Calculated properties

We ran r²SCAN on interstitial H (charge -1; with two electrons trapped on metals) in a-InGaZnO (In:Ga:Zn = 3:2:1) (remark: not checked against measurements; a learned potential made the glass; with the core hole its sign may differ; most sites may ionize in a larger cell; some sites aren't minima in HSE06; some sites include a lasting rearrangement of the glass; most sites are probably less stable than at charge +1) and found that its 1σ of ΔEB(O 1s, initial state) over 32 sites, each averaged over O within 4 Å of the defect except hydroxyl O, referenced to those atoms without the defect is 0.09 eV.